DFT results

CuCd2InS4 (I-42m) by r2SCAN+rVV10 -> magnetic moment 0.00 μB/atom
Sr2FeO4 (I4/mmm) by r²SCAN -> volume 13.0 Å³/atom
ilmenite-type MgSnO3 (R-3), Li on Mg's site by the study of a defect (r2SCAN, against HSE06's band edges, with one trapped carrier's self-interaction removed) -> dopant's formation energy in mid-gap 1.18 eV
SrSmAlO4 (I4mm) by r²SCAN -> volume 12.1 Å³/atom
monoclinic CaNbO₄ (P2₁/c, #14) by r2SCAN+U, scaled to measurement -> energy of Mn²⁺'s emission from r2SCAN+U 1.56 eV
monoclinic Ag₂HgGeSeS₃ (Pc, #7) by r²SCAN -> volume 23.9 Å³/atom
monoclinic Cu₄CdSi₂S₇ (Cc, #9) by HSE06 -> computed least direct gap 2.60 eV, computed band gap with spin-orbit coupling 2.59 eV
orthorhombic Bi₂InNbO₇ (Pmna, #53) by HSE06 -> magnetic moment 0.00 μB/atom
Ti6GaSi (P-6m2) by r²SCAN -> bulk modulus 134 GPa
chalcopyrite silver aluminum selenide (I-42d, #122), (101) facet by r²SCAN -> surface energy 0.41 J/m2
cubic Ti₃InN (Pm-3m, #221) by r2SCAN+rVV10 -> formation energy -1.01 eV/atom
Sc2NbC2 (C2/c) by r²SCAN -> magnetic moment 0.00 μB/atom
orthorhombic strontium pyroantimonate (Imma, #74) by r²SCAN -> formation energy -2.33 eV/atom
tetragonal Sr₂Sc₂Sn₂O (I4/mmm, #139) by vdW-DF3-opt2 -> formation energy -1.49 eV/atom
monoclinic In₂SnSe₄ (Cc, #9) by r2SCAN+rVV10 -> bulk modulus 25 GPa
tetragonal HgZnGeS₄ (I-4, #82) by r²SCAN -> density 4.92 g/cm³, energy above competing phases 29 meV/atom, cohesive energy 2.99 eV/atom